First-principles data

With r2SCAN, we obtain for tin on the indium site in InCd2LiTe4 (space group I-42m) (1/4 substitution) (remark: doubtful) a substitutional energy of 1.2 eV.

Calculations on silver on the magnesium site (10-fold site) in Zn2Mg5Sr (space group Immm) (1/15 substitution) with PET-OMat-S (machine-learned potential) yield a substitutional energy of -0.3 eV.